Computed values

[HSE06 defect energies in mass-action equilibrium] cadmium-doped GaSe with a dopant concentration of 10^16.1 cm⁻³, grown at 500 °C and anion share 1: log₁₀(p/cm⁻³) = 15.27
[HSE06, with the vacuum from r²SCAN+rVV10] (010)-oriented Al₃Be₂As₃I₄ surface (C222₁, No. 20): ionization energy I from DFT-HSE06 = 5.52 eV, EA (HSE06, most stable surface) = 2.97 eV
[r²SCAN+rVV10] La5Ni2Ir3 (Immm), wavelength: 2000, thickness: 10: minimum ħω_p over polarizations = 1.93 eV, spectral reflectance at 2000 nm = 68 %, plasmonic figure of merit −ε′/ε″ at 2000 nm = 0.03, CIELAB lightness = 79, colour coordinate a* = 0.00, CIE b* = 1
[r²SCAN+rVV10] Tl2CuPS4 (C222), (010) surface: ionization energy (IE) calculated with a semilocal XC functional = 3.97 eV, depth of the conduction band minimum below the vacuum level in semilocal DFT = 2.85 eV